HfAg₂Au in I4/mmm, #139, on the lattice of TiAg2Au by optB88-vdW → calculated electronic band gap 0.00 eV
BeInAlSe4 in I-4 by mBEEF → calculated electronic band gap 2.20 eV
CsRbAu₂Te₂Se₄ in C2, #5, +1% uniaxial strain along [100] by SCAN → calculated electronic band gap 1.27 eV
ordered InSe₀.₇₅S₀.₂₅ in R3m, #160 by HSE06+D3(BJ) → calculated electronic band gap 1.25 eV
KCu₂NbS₄ in Ama2, #40 by SCAN+rVV10 → calculated electronic band gap 2.02 eV
In2PAs in P3m1, +2.4% biaxial strain in the (0001) plane by HSEsol → calculated electronic band gap 0.59 eV
Ti2CSi in P63/mmc by HSE12 → calculated electronic band gap 0.00 eV
LaScNi2Al4 in Amm2 by HISS+SOC → calculated electronic band gap 0.00 eV
ZrTi2Pd3Zn6 in Imm2 by AM05 → calculated electronic band gap 0.00 eV
TiPt₂Ga in P6₃/mmc, #194 by HSEsol → calculated electronic band gap 0.00 eV
LaAg₂Al₂ in I4/mmm, #139, +3% uniaxial strain along [110], other dimensions held by HSE06 → calculated electronic band gap 0.00 eV
In2Ga3NAs4 in R3m, +3% biaxial strain in the (0001) plane by HSE06 → calculated electronic band gap 0.00 eV
Na₃TeO₄Cl in P-43m, #215 by HSE06 → calculated electronic band gap 4.51 eV
BaAu₂SiTe₃Se in P1, #1, -1.6% uniaxial strain along [100] by LDA → calculated electronic band gap 0.74 eV
GaIn₄As₃N₂ in Imm2, #44 by HSE06 → calculated electronic band gap 0.00 eV
CdSiN₂ in I-42d, #122, at 15 GPa by HSE06 → calculated electronic band gap 3.52 eV
Sc₃NbN₄ in Cmmm, #65 by HSE06 → calculated electronic band gap 0.00 eV
ordered Sc₀.₅Ga₀.₅N in R-3m, #166 by WC → calculated electronic band gap 1.34 eV
MgGa₂HfO₆ in R3, #146, -2.4% uniaxial strain along [11-20] by r2SCANh+SOC → calculated electronic band gap 5.28 eV
MgZn₂S₃ in I-4m2, #119, at 1 GPa by HSE06 → calculated electronic band gap 3.74 eV
MgLuY in I4mm, on the lattice of MgLaY by HSE06 → calculated electronic band gap 0.00 eV
MgAuCuGa in F-43m, #216 by HSE12s → calculated electronic band gap 0.00 eV
InGaSSe in P3m1, #156, +1.5% biaxial strain in the (0001) plane, other dimensions held by CAM-B3LYP → calculated electronic band gap 3.58 eV
ordered Sn₀.₄Si₀.₂Ge₀.₄ in R3m, #160, at 2 GPa by rev-vdW-DF2 → calculated electronic band gap 0.00 eV